formula & space group & case & theory & calculated energy band gap [eV] \\
\hline
potassium trifluorostannate(II) & R-3 & (10-11) surface, film 5.3 angstroms in thickness & DFT-r2SCAN & 4.17 \\
BaPdZnAl & R3m & (11-20) surface, film 4.4 angstroms in thickness & DFT-r2SCAN & 0.00 \\
KYTe$_{2}$ & R-3m & - & sX-LDA & 1.69 \\
YSiTe$_{3}$ & P-31m & two-dimensional (2D) nanosheet, 3-layer slab & HISS & 1.83 \\
Ti$_{5}$Mo & P-1 & (001) surface, film 6.6 angstroms in thickness & DFT-HSE06 & 0.00 \\
Cs$_{2}$Br$_{2}$ClF$_{3}$ & P3m1 & - & DFT-HSE06 & 4.41 \\
MgCd$_{2}$Se$_{3}$ & Imm2 & - & DFT-PBEsol & 1.08 \\
NiCuTe & P4/nmm & (001) surface, 11.5 Å film & HSE03 & 0.00 \\
Hg$_{3}$ZrSe$_{2}$Br$_{6}$ & P2$_{1}$/c & - & HSEsol & 3.00 \\
MnRuRhSi & F-43m & - & DFT-r2SCAN & 0.00 \\
ordered In$_{1.5}$Ga$_{0.5}$NAs & Cm & (010) surface, film 9.6 angstroms in thickness & HISS & 1.40 \\
NbV$_{2}$Ru$_{6}$Zn$_{3}$ & Immm & - & DFT-HSE06 & 0.00 \\
Rb$_{2}$ZrBrCl$_{5}$ & I4mm & - & DFT-HSE06 & 4.56 \\
KNaLiLaI$_{6}$ & R3 & - & DFT (LDA) & 3.17 \\
Ba$_{2}$Rh$_{2}$Zn & R-3m & (11-20) surface, film 8.9 angstroms in thickness & GAM & 0.00 \\
Sr$_{2}$IrO$_{3}$ & Immm & (100) surface, film 7.3 angstroms in thickness & HSEsol & 0.00 \\